[DFT-r2SCAN] CaAu2P [Cm]: minimum optical phonon frequency ω_min at the Γ point (imaginary modes negative) = 52.33 cm⁻¹
[PET-MAD-S 1.6 (machine-learned potential)] orthorhombic GaInTiZn [No. 47]: minimum optical phonon frequency ω_min at the Γ point (imaginary modes negative) = 99.57 cm⁻¹
[DFT-HSE06] trigonal AlNi2Si2 [No. 164]: minimum optical phonon frequency ω_min at the Γ point (imaginary modes negative) = 98.23 cm⁻¹
[DFT-HSE06] hexagonal AuZn5 [No. 189], at 7.5 gigapascals: minimum optical phonon frequency ω_min at the Γ point (imaginary modes negative) = 100.3 cm⁻¹
[WC] rhombohedral I2KTl [No. 160], under uniaxial strain of +4.5% in the [11-20] direction, other dimensions fixed: minimum optical phonon frequency ω_min at the Γ point (imaginary modes negative) = 41.15 cm⁻¹
[DFT-PBEsol] tetragonal AgGaTiZn [No. 99]: minimum optical phonon frequency ω_min at the Γ point (imaginary modes negative) = 89.09 cm⁻¹, phonon-limited basal-plane resistivity at 300 K = 16.61 uOhm cm, c-axis resistivity due to electron-phonon scattering at 300 K = 18.16 uOhm cm, electron-phonon mass enhancement parameter λ = 0.252, conduction-electron mean free path at 300 K = 9.012 nm
[DFT-r2SCAN] monoclinic Mg2PbS2Se2Sn [No. 8], -2% strain applied along the [001] axis: minimum optical phonon frequency ω_min at the Γ point (imaginary modes negative) = 34.25 cm⁻¹, orientationally averaged electronic relative permittivity ε_r,∞ = 9.146, directionally averaged long-wavelength refractive index = 3.024
[SevenNet-l3i5 (machine-learned potential)] rhombohedral CoRuSi3V [No. 160], at 6 gigapascals: minimum optical phonon frequency ω_min at the Γ point (imaginary modes negative) = 73.62 cm⁻¹